Calculated properties

- amorphous ZrO2, reaction Zr-O + H2 → Zr-H + H-O of one molecule with one Zr-O bond, at one 2.02 Å bond picked as typical, with the attacked Zr bonded to 7 O, and the leaving O to 3 Zr at angles of 107° and 145° to the bond, with the molecule beside it, before it reacts: r2SCAN+rVV10 (remark: a learned potential made the glass) Zr···O separation of the attacked centre and the leaving atom 2.03 angstrom, distance between the attacked Zr and the attacking H of the molecule 2.68 angstrom, internuclear distance r between the attacking and transferred H atoms of the molecule 0.76 angstrom, interatomic distance between the departing O and the migrating H 2.58 angstrom